Simulation summary

formula	space group	case	theory	remark	result
TaTl2SBr5	I4mm	-	DD-r2SCANH	-	calculated Eg 3.15 eV
BaH2At	Cm	Se substituting for At (22-fold site), 1 in 8	DFT-PBEsol	-	calculated widest band gap in the vicinity of the Fermi level 2.492 eV; calculated HOMO-LUMO gap 0.000 eV
CaF2	Fm-3m	Ru substituting for Ca, 1 in 8	DFT-r2SCAN	doubtful: the run may have ended in a false, metastable or unconverged electronic or spin state	ΔE_sub 9.23 eV
Cu2NiSr	R3m	(11-20) slab, 8.2 Å thick	PET-OMat-S (machine-learned potential)	-	surface energy σ 1.04 J/m^2
Al4Ni2PtCu	C2/m	-	DFT-PBEsol	-	mean density of states in a window of roughly ±0.4 eV centred on EF 0.340 states/eV per atom
RuZr6TeSe	P-6	-	AM05	-	mean density of states in a window of roughly ±0.4 eV centred on EF 0.799 states/eV per atom; mixing enthalpy with respect to P-62m Zr6RuTe2 and P-62m Zr6RuSe2 -0.639 meV atom⁻¹
ordered NiTe0.5Se1.5	-	neutral tellurium vacancy in a sheet, 36-site supercell	DFT-PBEsol	-	mean density of states in a window of roughly ±0.4 eV centred on EF 0.429 states/eV per atom
AlHf2B6	P6/mmm	(10-10) slab, 4.6 Å thick	DFT-HSE06	-	mean density of states in a window of roughly ±0.2 eV centred on EF 0.323 states/eV per atom